DFT results

HSE06@PBE run on Bi2InSbS6 (Cm), sheet, 1 layer (remark: doubtful) finished: conduction band minimum below the vacuum level = 4.81 eV